Computed values

[PBEsol+D3(BJ)] Mg2Zn3Se3Te2 (space group #8), neutral Zn vacancy (V_{Zn}) (site 3 of 3), 30-site supercell, all Δμ = 0 relative to the elemental phases (remark: doubtful: it includes the strain energy of another functional's geometry): formation energy E_f = 2.89 eV
[r²SCAN] TiPdSi (space group #189), (10-10) face, 3.7-Å-thick slab: surface energy γ = 2.13 J m-2
[GGA-PBEsol] RuAuZn2 (space group #123), neutral Au vacancy (V_{Au}), 32-atom simulation cell: N(E) within ~0.4 eV of EF = 0.456 states/eV per atom
[GGA-PBEsol] Al2SSe2 (space group Imm2), (110) surface, 10.8 Å film: surface energy γ = 0.49 J m-2
[PBEsol+SOC] PuOs2Si2 (space group #139): net magnetic moment μ = 0.87 μB per atom
[SCAN+rVV10] Mo3B2 (space group P4/mbm), Y substituting for Mo (12-fold site), 4.17% Y: N(E) within ~0.4 eV of EF = 0.473 states/eV per atom
[PET-OMat-S (machine-learned potential)] VCr2Mn (space group #139), (100) face, 4.0-Å-thick slab: surface energy γ = 2.92 J m-2
[HSEsol] Ba2CN2Br2 (space group #12): calculated smallest valence-to-conduction band gap at the same k-point = 5.045 eV
[SCAN+rVV10] MnCu2In (space group Fm-3m): N(E) within ~0.2 eV of EF = 0.327 states/eV per atom, ⟨vF⟩ = 8.445 10⁵ m/s, electron spin polarization in an energy window around EF = -20.18 %, highest spin moment of any atom = 3.993 Bohr magnetons
[rVV10] Pt2S2SeTe (space group #156), Cl atom occupying a Te lattice site (Cl_{Te}) (site 2 of 2), sublattice concentration 1/6: energy of substitution = -0.26 eV
[r²SCAN] FeRh2Pt (space group #119), (100) face, 5.7-Å-thick slab: surface energy γ = 2.38 J m-2
[r2SCAN+SOC] TaNb2WC3 (space group #160), neutral Ta vacancy (V_{Ta}), 28-site supercell, all Δμ = 0 relative to the elemental phases (remark: doubtful: it includes the strain energy of another functional's geometry): formation energy E_f = 4.02 eV